Simulation summary

1. W(CO)6 adsorbed at the bare (110) facet of RuAl, coverage 1.00 per nm², reacted: split into WC4O4 (on Al and Ru) and 2 × CO (on Ru), 2 W-C bonds opened: vdW-DF2 (remark: the same calculation in r2SCAN+rVV10 missed its lab check; other products may be lower) reaction energy for chemisorption from the gas, with reaction at the surface (negative = exothermic) -2.44 eV
2. N2H4 on clean Si(100)-p(2×2) with buckled dimers, coverage 0.85 per nm², reacted: split into 2 × NH2 (on Si), 1 N-N bond opened: ωB97M-V//r2SCAN+rVV10 (remark: the same calculation in r2SCAN+rVV10 missed its lab check; other products may be lower) reaction energy for chemisorption from the gas, with reaction at the surface (negative = exothermic) -4.73 eV
3. H2S/Si0.5Ge0.5(100)-p(2×2), bare surface, buckled dimers, coverage 0.82 per nm², reacted: split into SH (on Si) and H (on Ge), 1 S-H bond opened: RPBE-D3//r2SCAN+rVV10 (remark: the same calculation in r2SCAN+rVV10 missed its lab check; one random arrangement of the alloy; other products may be lower) reaction energy for chemisorption from the gas, with reaction at the surface (negative = exothermic) -1.74 eV
4. BCl3 adsorbed on amorphous Al2O3 (F: 7.2 nm⁻²), coverage 0.90 per nm², reacted: split into BCl2 (on O) and Cl (on Al), 1 B-Cl bond opened: r2SCAN+rVV10 (remark: not checked against measurements; one small patch, and a learned potential made the glass; the surface is metastable, as it has a lower form; other products may be lower) reaction energy for chemisorption from the gas, with reaction at the surface (negative = exothermic) -2.09 eV
5. Cl2 adsorbed on bare amorphous InGaZnO4, coverage 0.86 per nm², reacted: split into Cl (on Zn) and Cl (on O and Zn), 1 Cl-Cl bond opened: RPBE-D3//r2SCAN+rVV10 (remark: not checked against measurements; one small patch, and a learned potential made the glass; other products may be lower) reaction energy for chemisorption from the gas, with reaction at the surface (negative = exothermic) -1.24 eV
6. HfCl4 adsorbed on bare β-Ga2O3(010), coverage 0.73 per nm², reacted: split into HfCl3 (on Ga and O) and Cl (on Ga), 1 Hf-Cl bond opened: r2SCAN+rVV10 (remark: not checked against measurements; the surface is metastable, as it has a lower form; other products may be lower) reaction energy for chemisorption from the gas, with reaction at the surface (negative = exothermic) -4.47 eV
7. HF adsorbed on bare bixbyite In2O3(111), coverage 0.56 per nm², reacted: split into F (on In) and H (on O), 1 F-H bond opened: ωB97M-V//r2SCAN+rVV10 (remark: not checked against measurements; other products may be lower) reaction energy for chemisorption from the gas, with reaction at the surface (negative = exothermic) -2.19 eV
8. Mo(110) with adsorbed CO2 and no other surface species or termination layer, coverage 0.89 per nm², reacted: split into O (on Mo) and CO (on Mo), 1 C-O bond opened: vdW-DF2 (remark: the same calculation in r2SCAN+rVV10 missed its lab check; other products may be lower) reaction energy for chemisorption from the gas, with reaction at the surface (negative = exothermic) -2.59 eV
9. trisilylamine adsorbed on bare Ge(100), with buckled dimers (p(2×2)), coverage 0.78 per nm², reacted: split into Si3NH8 (on Ge) and H (on Ge), 1 Si-H bond opened: ωB97M-V//r2SCAN+rVV10 (remark: the same calculation in r2SCAN+rVV10 missed its lab check; other products may be lower) reaction energy for chemisorption from the gas, with reaction at the surface (negative = exothermic) -2.18 eV
10. atomic O adsorbed on H-covered Ru(0001) (1 ML H in fcc sites), coverage 0.99 per nm², reacted: OH (with H from the surface, on Ru): RPBE (remark: not checked against measurements; other products may be lower) reaction energy for chemisorption from the gas, with reaction at the surface (negative = exothermic) -4.43 eV
11. BuNH2 adsorbed on TiN(111), with a full layer of O in the places of the next N, and H on one O in three, coverage 1.08 per nm², reacted: C4H12N (with H from the surface, unbound): r2SCAN+rVV10 (remark: not checked against measurements; an idealized termination; other products may be lower) reaction energy for chemisorption from the gas, with reaction at the surface (negative = exothermic) -1.22 eV
12. COS adsorbed at the bare (110) facet of NiAl, coverage 1.08 per nm², reacted: split into CO (on Ni) and S (on Al and Ni), 1 S-C bond opened: r2SCAN+rVV10 (remark: this method missed its lab check; other products may be lower) reaction energy for chemisorption from the gas, with reaction at the surface (negative = exothermic) -2.75 eV
13. SiH2I2 adsorbed on bare θ-TaN(0001), ending in Ta, coverage 1.12 per nm², reacted: split into SiH2 (on Ta) and 2 × I (on Ta), 2 I-Si bonds opened: rev-vdW-DF2 (remark: the same calculation in r2SCAN+rVV10 missed its lab check; the surface is metastable, as it has a lower form) reaction energy for chemisorption from the gas, with reaction at the surface (negative = exothermic) -6.61 eV
14. atomic O adsorbed on α-cristobalite SiO2(101) with 4.9 Cl per nm², coverage 0.61 per nm², reacted: OCl (with Cl from the surface, on Si): ωB97M-V//r2SCAN+rVV10 (remark: not checked against measurements; other products may be lower) reaction energy for chemisorption from the gas, with reaction at the surface (negative = exothermic) -2.66 eV
15. HBr on hydroxylated wurtzite ZnO (10-10) with 3.0 on-top OH, 3.0 bridging OH and 3.0 co-adsorbed H2O molecules per nm², coverage 0.75 per nm², reacted: split into Br (unbound) and H (on O), 1 Br-H bond opened: RPBE-D3//r2SCAN+rVV10 (remark: not checked against measurements) reaction energy for chemisorption from the gas, with reaction at the surface (negative = exothermic) -1.25 eV
16. Si(OEt)4 adsorbed on fluorinated monoclinic HfO2(001), with 7.6 bridging F per nm², coverage 0.95 per nm², reacted: split into SiC6H15O3 (on Hf and O) and C2H5O (on Hf), 1 Si-O bond opened: rev-vdW-DF2//r2SCAN+rVV10 (remark: not checked against measurements; one of several forms of this termination; the surface is metastable, as it has a lower form; other products may be lower) reaction energy for chemisorption from the gas, with reaction at the surface (negative = exothermic) -2.12 eV